Computed values

* Cu1 Hf3 in P4/mmm: SevenNet-0 (machine-learned potential) Voigt–Reuss–Hill shear modulus 21.19 GPa, aggregate Young's modulus Y (VRH) 60.23 GPa, isotropic Poisson ratio (VRH) 0.421, polycrystalline longitudinal elastic wave velocity vl 3.522 km/s, transverse sound velocity vt of the polycrystalline aggregate 1.300 km/s, elastic Debye temperature θD 162.3 K